Task: estimate the r2SCAN result for a neutral Ge_V center in VCoGe (space group #216) (24-atom cell, from the pure elements).
Answer: defect formation enthalpy ΔHf 1.84 eV

Q: What does r2SCAN give for the (100) surface of BaAlSiF (space group P4/nmm) (8.4 Å film)?
A: The surface energy σ is 0.75 J m⁻².

Task: estimate the MACE-MPA-0 (machine-learned potential) result for Ni₃Ag₃Sn₂ (space group #166).
Answer: c44 13.60 GPa, Hill-averaged Poisson ratio 0.410, polycrystalline P-wave velocity 3.161 km s⁻¹, vt (polycrystal) 1.236 km s⁻¹ and Debye temperature from elastic constants 163.5 K

Task: estimate the MACE-MPA-0 (machine-learned potential) result for TaMoRuRh5 (space group Amm2).
Answer: cell volume per atom 14.5 Å^3/atom

Q: What does PBEsol give for a neutral Si interstitial in La2Ni3ZnSi4 (space group P-4m2) (30-atom cell)?
A: The near-Fermi-level density of states (DOS, window half-width ≈ 0.4 eV) is 0.348 states/eV per atom.

Q: What does PET-MAD-S 1.6 (machine-learned potential) give for a neutral V_Al center (site 1 of 2) in NbPt₁₂Al₃ (space group #123) (32-atom cell, from the pure elements)?
A: The defect formation enthalpy ΔHf is 3.50 eV.

Q: What does HSE06 give for a neutral V_Zn center (site 1 of 2) in Zr₅Zn₂Sn (space group #69) (32-atom cell, from the pure elements) (remark: doubtful: it includes the strain energy of another functional's geometry)?
A: The defect formation enthalpy ΔHf is 0.98 eV.

Task: estimate the HSE06 result for the lithium hexafluorostannate (001) surface (space group #136) (4.6 Å film).
Answer: average nearest-neighbour interatomic distance 1.930 Å, film thickness measured between the outermost atomic centers 2.814 Å and shortest nearest-neighbor distance 1.890 Å

Task: estimate the r2SCAN result for a neutral V_Sc center (site 1 of 4) in Sc₇AlN₈ (space group #47) (32-atom cell) (remark: doubtful: the moment doesn't fit the electron count, so bands are partly filled on this k-mesh).
Answer: total spin magnetic moment of the cell 1.759 μ_B and largest atomic spin magnetic moment 0.335 μ_B

Task: estimate the HSE06 result for Ti5Ru6Sb (space group Immm) (remark: doubtful: the average over energy may be far from the value at the Fermi level itself, and can even change the other way).
Answer: near-Fermi-level density of states (DOS, window half-width ≈ 0.4 eV) 0.434 states/eV per atom

Q: What does vdW-DF2 give for the MgAg₈Sn₂ (110) surface (space group #12) (7.9 Å film) (remark: doubtful: it includes the strain energy of another functional's geometry)?
A: The surface energy σ is 0.62 J m⁻².

Q: What does r2SCAN give for the TiIrZn₂ (110) surface (space group #216) (8.6 Å film) (remark: doubtful: the cells may differ in a second way, such as a distortion that only some of them made, so their differences needn't come from the stated change)?
A: The near-Fermi-level density of states (DOS, window half-width ≈ 0.2 eV) is 0.561 states/eV per atom.

Q: What does HSE06 give for a Cd_Si center in FeB-type titanium monosilicide (space group #62) (1 in 16)?
A: The near-Fermi-level density of states (DOS, window half-width ≈ 0.4 eV) is 0.336 states/eV per atom.

Task: estimate the PBEsol result for Cr₄Rh₄Ni₅ (space group #87).
Answer: near-Fermi-level density of states (DOS, window half-width ≈ 0.4 eV) 1.274 states/eV per atom

Q: What does r2SCAN give for Fe substituting for Ni in Ni3Si (space group P63/mmc) (1 in 18)?
A: The near-Fermi-level density of states (DOS, window half-width ≈ 0.4 eV) is 0.680 states/eV per atom, the spin polarisation of the electronic states near the Fermi level is -18.56 %, the total spin magnetic moment of the cell is 4.135 μ_B and the largest atomic spin magnetic moment is 2.931 μ_B.

Q: What does r2SCAN+SOC give for the (11-20) surface of TiNb2Ru3 (space group P-3m1) (4.4 Å film)?
A: The work function is 4.37 eV.